Computed values

PBE0-D3(BJ) run on gaseous Zr(NMe2)3(OAc) finished: magnitude of the dipole moment = 0.79 D, E_HOMO = -5.93 eV, calculated frontier orbital energy gap = 5.63 eV, ZPE correction to the electronic energy = 775.1 kJ/mol, S° at T = 298 K = 634 J/(mol K), calculated harmonic wavenumber of the strongest IR absorption band = 2966 cm-1
rev-vdW-DF2 run on gaseous Ga(C8H14NO)Cl2 (C8H14NO has SMILES CC([O-])=CC(C)=NC(C)C), from the crystal with space group P21/c, 4 formula units per primitive cell finished: permanent electric dipole moment (μ) = 6.98 D, average Ga-Cl bond distance = 2.165 angstrom, average Ga-O bond distance = 1.888 angstrom, average Ga-N bond distance = 1.954 angstrom